| formula | system | functional | remark | result |
|---|---|---|---|---|
| interstitial Cu in amorphous WSi2 | relaxed from the largest voids, site-averaged | PBEsol on r²SCAN geometries | the same calculation in r2SCAN missed its lab check; a learned potential made the glass; other atoms move most in some hops; some hops don't start from their lowest state; single hops understate the barrier to diffusion | lowest single-hop migration barrier 0.72 eV; E_sol(TS) of the lowest-barrier hop, ref. bulk Cu 0.62 eV |
| initially clean, siloxane-capped alpha-quartz SiO2(0001) after adsorption of 2.8 × 10¹⁴ HF molecules/cm² | removal of one surface atom as H2O(g), lateral cell area of 1.44 nm² | r²SCAN+rVV10 | not checked against measurements; a rebuilt layer, which a real surface needn't reach; an upper bound | lowest removal energy found among the sites, with any ligands supplied by the surface 1.75 eV |
| gas-phase dissociation ReO3Me → ReO3 + CH3 | - | B2GP-PLYP-D3(BJ)//ωB97X-D3(BJ) | not checked against measurements | BDE at 0 K 3.54 eV |
| pristine Ru(0001) | H2 adsorbed on a full inhibitor layer of (dimethylamino)trimethylsilane (bound by SiMe3(NMe2) → SiC5H14N* + ½ H2; 1.9 per nm²), surface cell area 1.57 nm², p = 10 Pa | transition-state theory on optB88-vdW//r²SCAN+rVV10 | r2SCAN+rVV10 missed its lab check on layers' densities and losses; includes a rearrangement of the surface; the adsorbed molecule has a nearly broken bond | log10 θ_eq of the intact molecule at 250 °C, neglecting reactions -9.0 |
| amorphous InGaZnO4 (cooled at 3 K/ps) | Zn atom (bonded to 4 O; 3.98 Å from the defect) at interstitial H (charge -1; as H on metal; nearest metals In at 1.8 Å, Zn at 1.9 Å, Zn at 2.1 Å, Zn at 2.3 Å and In at 3.2 Å) | r2SCAN | such values missed their lab check; a learned potential made the glass; usually not the lowest form at this charge; includes a lasting rearrangement of the glass | ⁶⁷Zn quadrupole coupling C_Q (eQV_zz/h) 13.8 MHz; EFG tensor asymmetry 0.84 |
| amorphous Al2O3 with 7.2 OH groups/nm² | surface Al atom (bonded to 4 O, and to O of the adsorbate; 2.4 Å below the adsorbate-free surface's top heavy atom) beside reacted CO2 (turned into CHO3 (with OH from the slab, on Al)), adsorbate coverage of 0.90 per nm² | r²SCAN ΔSCF on r²SCAN+rVV10 geometries | one small patch, and a learned potential made the glass; the surface is metastable, as it has a lower form; other products may be lower | XPS chemical shift of Al 2p3/2 from the substrate component 1.10 eV; Al 2p3/2 CLS in the initial-state approximation, relative to the substrate peak 0.90 eV; final-state term of ΔE_B(Al 2p3/2) relative to the substrate peak 0.20 eV |
| amorphous HfO2 with 6.7 OH groups/nm² | Cl atom (bonded to Si, and to Hf of the surface) of intact adsorbed SiCl4, adsorbate coverage of 0.84 per nm² | r²SCAN ΔSCF on r²SCAN+rVV10 geometries | not checked against measurements; one small patch, and a learned potential made the glass; at best metastable, as a reacted form is lower | Cl 2p3/2 core-level shift (CLS) from the line of Cl bound to Si in gas-phase SiCl4 -3.61 eV; Cl 2p3/2 initial-state shift vs. Si-bound Cl in SiCl4(g) -2.10 eV; Cl 2p3/2 core-level shift minus its initial-state part, relative to Cl bonded to Si in gas-phase SiCl4 -1.51 eV |
| single Al atom on free-standing ML 1H-WSe2 with an in-plane Se divacancy, both vacancies in the top face at adjacent sites | initial adsorption site, atom arriving from below | r²SCAN+rVV10 | this method missed its lab check | out-of-plane position relative to the sheet centre plane -3.48 Å |